Simulation summary

r2SCAN predicts that pristine, atomically flat Cu(100) surface of fcc Cu (slab cell with in-plane area A = 102 Å^2) has an outermost interlayer spacing change (+ expansion, − contraction) of -3.2 %.